Calculations on the gas-phase reaction MgCp(SH) → MgCp + SH with PBE0-D3(BJ) yield an initial-state Mg-S bond length for the ligand that is lost of 2.295 Å, a summed Wiberg-Mayer bond order to the departing ligand of 0.54, a relaxed stretching force constant of the bond being broken of 159 N/m, a Bader charge of the leaving ligand in the reactant of -0.81 e and a vertical electronic dissociation energy (unrelaxed fragments) of 355 kJ mol⁻¹.